rhodium metal (Rh) [Fm3̄m], atomic nitrogen adsorbed on the (111) surface, N adsorbed in a threefold fcc hollow at the close-packed B step (triangular microfacet), coordinated to 2 edge and 1 terrace Rh, one adsorbate every 8.0 Å along the step, unreconstructed stepped (332) with 12.3 Å wide terraces by PBEsol => z − z(unrelaxed step edge) 1.12 Å, in-plane offset Δx from the unrelaxed step edge in the step-down direction -0.73 Å, minimum N-Rh distance 1.89 Å
Hf[N(CH3)2]4 adsorbed on a bare NiO(100) slab, molecularly adsorbed at 0.73 per nm² by r2SCAN+rVV10 (remark: not checked against measurements; no Hubbard U) => adsorption energy E_ads (negative = exothermic) -3.35 eV
amorphous 2:1:3 indium-gallium-zinc oxide, O atom (bonded to 2 In, 1 Ga and 1 Zn; 2.84 Å from the defect) at an O vacancy holding one H (charge -1; as H on metal; the missing O was bonded to 3 In; nearest metals In at 2.1 Å, In at 2.6 Å, In at 2.6 Å, Ga at 2.6 Å and Ga at 3.1 Å) by r2SCAN (remark: such values missed their lab check; a learned potential made the glass; the structure isn't a minimum in HSE06; it may ionize in a larger cell; metals trap two of the electrons, and in HSE06 such forms are almost never as stable as charge +1; the sign means little, as η is near 1) => ¹⁷O C_Q 1.27 MHz, quadrupolar asymmetry parameter ηQ 0.93
clean m-HfO₂(001), etch step *HfCl2 + HCl(g) → *HfCl2-Cl + H (on 1 O), where Cl is shared with Hf (HCl splitting its H-Cl bond; once the site has reacted with 2 HCl), surface area of 1.06 nm² per cell by r2SCAN+rVV10 (remark: the surface is metastable, as it has a lower form) => ΔE_ZPE for the reaction, from isolated reactants to product 0.14 eV